{"formula": "a Si dangling bond (backed by two C and one N) with Sb in place of the Si near the interface of nitrided SiO2 on 4H-SiC(11-20)", "case": "0.7 Å into the 4H-SiC from interface 1", "xc": "HSE06", "remark": "one site in one model; shallow levels aren't counted", "most stable charge state from the VBM to the CBM of 4H-SiC [e]": 0.00}